Within r2SCAN+SOC, CaAuLi (Imm2) (at 4.5 GPa) is found to have a volume per atom of 19.8 Å^3/atom.
Within r2SCAN-L, BBaBrO3Pb (P3, No. 143) ((0001)-plane biaxial strain: +2.4%) is found to have an E_strain of 5.576 meV/atom and an avg. in-plane stress (+ = tension) of 1.889 GPa.
Within rMS-RPBEl, Ag2As (P4/nmm) (remark: doubtful: it includes the strain energy of another functional's geometry) is found to have a formation enthalpy of 0.11 eV atom⁻¹.
C3Si2Zr (Imm2, No. 44) (ε = +3% along [010], all other strain components zero) was studied in r2SCAN meta-GGA, where its E_strain equals 11.51 meV/atom and its σ (uniaxial, tension positive) equals 9.853 GPa.
Within DFT (PBEsol), ordered In0.5Ga0.25Al0.25P (Pm, No. 6) (uniaxial [010] strain of -3%) is found to have a volume per atom of 22.4 Å^3/atom.
Within PBEsol+DMFT, MnRuPdAl (F-43m) (on the lattice of MnRuNiAl) is found to have a maximum long-time d-shell magnetic moment in the paramagnetic phase of 3.516 μB and a largest instantaneous d-shell moment m_inst of 3.689 μB.
Within HSE06 hybrid DFT, GeRu2SiY (I4mm, No. 107) ((001)-plane biaxial strain: +3%, cell clamped out of plane) (remark: doubtful: the average over energy may be far from the value at the Fermi level itself, and can even change the other way) is found to have a near-Fermi-level density of states (DOS, window half-width ≈ 0.2 eV) of 0.354 states/eV per atom.
Within rigid-ion Morse (force field), Mg5O6Zn (P-6m2, No. 187) ((11-20)-plane biaxial strain: +2%) is found to have an E_strain of 4.062 meV/atom and an avg. in-plane stress (+ = tension) of 2.933 GPa.
Within r2SCAN meta-GGA, Cu6S4Se4SnW (Imm2, No. 44) ((010)-plane biaxial strain: +1.6%) is found to have an E_strain of 3.274 meV/atom and an avg. in-plane stress (+ = tension) of 1.543 GPa.
Within r2SCAN+D3(BJ), ScBiAs2Se4Te2 (Cm) is found to have a CBM effective mass of 0.22 mₑ.
Within PET-OMAD-S (machine-learned potential), Cl6Cs2LiRh (P-3m1, No. 164) is found to have a C44 of 3.24 GPa, a Hill-averaged Poisson ratio of 0.280, a longitudinal sound velocity v_l (polycrystalline) of 2.454 km s⁻¹, a transverse elastic wave velocity in the polycrystal of 1.356 km s⁻¹ and a Debye characteristic temperature from elastic data of 151.3 K.
ordered Mg0.2Zn0.8S0.6Se0.4 (R3m, No. 160) (ε = +3.6% along [1-100], all other strain components zero) was studied in PBEsol+D3(BJ), where its theoretical band-gap energy equals 1.53 eV.